Computed values

triclinic Pd13Ge2 in No. 2 / r²SCAN / mean atomic volume 14.9 A^3/atom
orthorhombic ScSbTe3 in No. 62 / r²SCAN / electronic dielectric permittivity εel (r2SCAN meta-GGA) 12.81
Cu2GaAlSeS3 in P1 / r²SCAN / theoretical energy gap 1.50 eV
triclinic Ti5Fe7O18 in No. 1 / HSE06, on the structure from r2SCAN+U+rVV10 / ε∞ 5.79
trigonal Zn2SrSb2 in No. 164, (0001) surface / r²SCAN / valence band maximum below the vacuum level 4.67 eV
LuMnGe2 in Cmmm, (110) surface / r²SCAN / surface energy 1.35 J/m^2
Ti3PbC in Pm-3m / LDA / shear modulus 58 GPa / E-modulus 156 GPa
Sr4BiO7 in P21, (001) surface / r²SCAN / surface energy 0.83 J/m^2